Q: What does r2SCAN+rVV10 give for the (001) surface of CrOCl [Pmmn]?
A: The γ<sub>surf</sub> is 0.13 J m-2.

Q: What does r2SCAN+rVV10 give for the (0001) surface of Ba2PtAl [R3m]?
A: The γ<sub>surf</sub> is 0.29 J m-2.

Task: estimate the r²SCAN result for a (102)-oriented surface of tetragonal La<sub>3</sub>BiCu<sub>2</sub>O<sub>8</sub> [P4mm, No. 99].
Answer: γ<sub>surf</sub> 0.85 J m-2

Q: What does r2SCAN+rVV10 give for a (113)-oriented surface of orthorhombic Ba<sub>2</sub>YInSe<sub>5</sub> [Cmc2<sub>1</sub>, No. 36] (remark: may be polar)?
A: The γ<sub>surf</sub> is 0.66 J m-2.

Q: What does r²SCAN give for a (20-23)-oriented surface of hexagonal NbSn [P6<sub>3</sub>/mmc, No. 194] (remark: perhaps lowered by a distortion)?
A: The γ<sub>surf</sub> is 0.94 J m-2.

Task: estimate the PBEsol result for the (21-31) surface of Ru7B3 [P63mc].
Answer: γ<sub>surf</sub> 3.02 J m-2

Q: What does r²SCAN give for a (130)-oriented surface of orthorhombic Zr<sub>4</sub>AlC<sub>2</sub> [Cmcm, No. 63]?
A: The γ<sub>surf</sub> is 1.78 J m-2.

Task: estimate the r²SCAN result for a (012)-oriented surface of monoclinic ordered Ba<sub>0.75</sub>Sr<sub>0.25</sub>Ag [Pm, No. 6].
Answer: γ<sub>surf</sub> 0.46 J m-2